intact Hf–O bond near the amorphous HfO2/amorphous InGaZn4O7 interface, 0.9 Å into the amorphous HfO2 from interface 1, total charge 0, reaction: Hf-O + H2 → Hf-H + H-O; DFT-HSE06 (remark: one path at one site in one model; an end point may not be fully relaxed; the path dips below its start; not checked against measurements); total-energy change from initial to final state: -0.11 eV
threefold-coordinated Ga with a dangling bond, bonded to two As and one O, near the interface of Al2O3 on the Ga-terminated GaAs(001) surface, 0.8 Å into the GaAs from interface 1, the upper cation-terminated (001) face of GaAs against Al2O3, total charge 0, reaction: Ga-H + H′2 → Ga-H′ + HH′; DFT-r2SCAN (remark: one path at one site in one model; the start was held apart, and is no minimum; not checked against measurements); total-energy change from initial to final state: -1.02 eV
As dangling bond (backed by one Al, one Ga and one In) near the interface of Al2O3 on As-terminated In0.5Ga0.5As(001), 1.0 Å into the In0.5Ga0.5As from interface 2, the lower As-terminated (001) face of In0.5Ga0.5As against Al2O3, total charge 0, reaction: As-H + H2O → As-OH + H2; DFT-r2SCAN (remark: one path at one site in one model; an end point may not be fully relaxed; the end is hardly a minimum; the path dips below its start; not checked against measurements); total-energy change from initial to final state: 1.10 eV
SiO2 on Si0.75Ge0.25(001) pseudomorphic to Si, Si dangling bond (backed by two Si and one Ge, a model of the Pb1 centre) near the interface, 1.0 Å into the Si0.75Ge0.25 from interface 1, total charge 0, reaction: Si• + HF → Si-F + H; HISS (remark: one path at one site in one model; an end point may not be fully relaxed; the path dips below its start; not checked against measurements); total-energy change from initial to final state: 0.62 eV